Calculated properties

a mean-field microkinetic model on optB88-vdW//rev-vdW-DF2 (worse than guessing on published processes) gives thermal ALD of Ru on Ru(10-11) from Ru(acac)3, then O2, then H2 (doses: 10 Pa for 2 s then 100 Pa for 10 s then 100 Pa for 10 s, with 5 s purges, acac: acetylacetonate) (remark: this model missed its lab check; the precursor already loosens a ligand as it lands; the model has no sink for the precursor's carbon, so any that stays limits growth; saturation is unsure, as dense layers rebuild the surface; self-limited growth) a net Ru growth per cycle (200 °C) of 1.1 atoms/nm², a net Ru growth per cycle (300 °C) of 1.6 atoms/nm² and a net Ru growth per cycle (400 °C) of 1.8 atoms/nm².